| compound | space group | system | theory | remark | magnetic moment [Bohr magnetons per atom] | expt. |
|---|---|---|---|---|---|---|
| NbVO4 | P2/c | - | PBEsol | - | 0.33 | - |
| Co2IrW(0 1 0) | Cmcm | 8.9 Å film | PBEsol | - | 0.16 | - |
| VCaRbI6 | P312 | - | r²SCAN | - | 0.22 | - |
| Ni2PdPt(11-20) | R-3m | 8.0 Å film | PBEsol | - | 0.57 | - |
| SrNi2F6 | P-31m | (11-20) surface, 5.2 Å film | PBEsol | - | 0.44 | - |
| Ni4PdPt3(1 1 0) | P4mm | 5.7 Å film | PBEsol | - | 0.53 | - |
| CuFeSb | - | (100) film, about 8 Å thick | HSE06 | - | 1.02 | - |
| MoCs2OBr5 | I4mm | - | HISS | - | 0.11 | - |
| Mo2BaF8(0 1 0) | Immm | 8.3 Å film | HSEsol | not the ground state | 0.55 | - |
| Co3TaSc2 | P4/mmm | - | r²SCAN | - | 0.36 | - |
| Ni3Fe2 | C2/m | - | r²SCAN | - | 1.59 | Fe0.4Ni0.6 (alloy, Fm-3m): saturation moment per atom 1.45 μB |
| Ce2LiO3H(1 0 0) | Immm | 6.9 Å film | PBEsol | - | 0.28 | - |
| TiRb3Cl6 | R-3 | - | AK13 | - | 0.10 | - |
| Co2Pt2Ni3 | C2/m | - | PBEsol+SOC | - | 0.87 | - |
| MnMgRbCl6 | C2 | - | MS1 | - | 0.44 | - |
| ZnMn2O6(10-11) | P-31m | 11.9 Å film | HSE06 | - | 0.44 | - |